Calculated properties

[GGA-PBEsol] RuRhNiCu [Cmm2]: formation energy = 0.29 eV/atom
[HSE06+D3(BJ)] C28H26N4S4 [P-1, no. 2], external pressure of 1.5 GPa: calculated smallest direct gap = 1.230 eV
[HSE06] Ni4AuCo3 [Cm, no. 8]: density of states within about 0.2 eV of the Fermi level = 0.258 states/eV per atom, spin polarisation near the Fermi level = -22.70 %, largest spin moment on one atom = 2.228 μB
[GGA-PBEsol] NbTa4CrB6 [P2/m, no. 10]: density of states within about 0.4 eV of the Fermi level = 0.295 states/eV per atom, shear modulus (Hill average) = 168.0 GPa, Young's modulus (Hill average) = 415.1 GPa, Poisson's ratio (Hill average) = 0.235, longitudinal speed of sound in a polycrystal = 6.540 km/s, transverse speed of sound in a polycrystal = 3.848 km/s